Simulation summary

At the r2SCAN+D3(BJ) level, ScCuTe2 (P-421m) shows a lowest q = 0 optical phonon frequency ν_opt (minus sign if imaginary) of 51.97 cm⁻¹.